{"compound": "Sr2CuP2O8", "space_group": "C2/m, no. 12", "system": "As replacing P, 1 in 4", "method": "GGA-PBEsol", "remark": "not the ground state; doubtful", "net magnetic moment of the simulation cell (spin only) [μ_B]": 2, "largest single-site spin moment (m_max) [μ_B]": 0.621}
{"compound": "Mg2Cd3HgS6", "space_group": "Cm, no. 8", "system": "Bi replacing S (next to 3 Cd and 1 Mg), 1 in 18", "method": "WC", "net magnetic moment of the simulation cell (spin only) [μ_B]": 1, "largest single-site spin moment (m_max) [μ_B]": 0.190}